DFT results

orthorhombic CuInSeS (Pmm2), (1+1) SL by r2SCAN => mean bond length at the Se site for 4-fold coordination 2.519 angstrom
monoclinic IrSnSe (P21/c) by HSE06 => mean bond length at the Se site for 4-fold coordination 2.537 angstrom
SrY2Se2S2 (P2/m), 3 + 3 superlattice by HSE06 => mean bond length at the Se site for 4-fold coordination 2.914 angstrom, mean bond length at the S site for 4-fold coordination 2.819 angstrom
SrY2Se4 (P2/m) by HSE06 => mean bond length at the Se site for 4-fold coordination 2.926 angstrom
orthorhombic ordered Cu2GeSe1.5S1.5 (Pmm2), (2+2) SL by r2SCAN => mean bond length at the Se site for 4-fold coordination 2.406 angstrom